According to HSE06 with spin–orbit coupling, hexagonal Sr2Zn2Sb2O (space group P63/mmc) has a undoped conductivity over relaxation time (c, 600 K) of 0.00017 ×10¹⁸ per Ω m s.

At the HSE06 with spin–orbit coupling level, rhombohedral Hf2Ru3Sb2 (space group R3m) shows a undoped conductivity over relaxation time (a, 600 K) of 0.00081 ×10¹⁸ per Ω m s, a undoped conductivity over relaxation time (a, 900 K) of 0.047 ×10¹⁸ per Ω m s, a undoped conductivity over relaxation time (c, 600 K) of 0.00086 ×10¹⁸ per Ω m s and a undoped conductivity over relaxation time (c, 900 K) of 0.045 ×10¹⁸ per Ω m s.

At the r2SCAN with spin–orbit coupling level, Ruddlesden–Popper Nd2Ti2O5S2 (remark: The undoped crystal's own electrons and holes change the coefficient by 10 μV/K or more up to 10¹⁸ per cm³ at 900 K, and the second set's often at heavier doping and lower temperature too. Those values hang on the gap, and on giving electrons and holes the same relaxation time. r2SCAN usually makes a gap too narrow. In the DFT code and without spin-orbit coupling, HSE06 gives these bands a gap of 2.03 eV) shows a undoped conductivity over relaxation time (c, 900 K) of 0.00019 ×10¹⁸ per Ω m s.

At the r2SCAN with spin–orbit coupling level, HgVO3 (space group P-1) shows a undoped conductivity over relaxation time (900 K) of 3e-05 ×10¹⁸ per Ω m s.